DFT results

At the r2SCAN meta-GGA level, the TlCu2Se2(100) surface [I4/mmm] (film thickness 7.6 Å) shows a density of states within about 0.2 eV of the Fermi energy of 0.495 states/eV per atom.
At the r2SCAN+rVV10 level, gold(I) iodide [P42/ncm] shows a directionally averaged hole effective mass (harmonic mean) of 0.518 mₑ.